First-principles data

Sn$_3$S$_2$Se$_4$ (Cm, no. 8), two-dimensional crystal, layer count 1 | r2SCAN (remark: doubtful) | CBM depth below vacuum: 5.2 eV
SnSSe (P3m1), sheet, 2 layers | HSE06@PBE | CBM depth below vacuum: 5.3 eV
GST-124 (R3m, no. 160), two-dimensional crystal, layer count 1 | HSEsol (remark: doubtful) | CBM depth below vacuum: 5.1 eV
(0 0 1)-oriented ordered Ge$_{0.5}$Si$_{0.5}$O$_2$ surface (P2$_1$/c, no. 14), thickness t = 9.4 Å | PBE | CBM depth below vacuum: 4.5 eV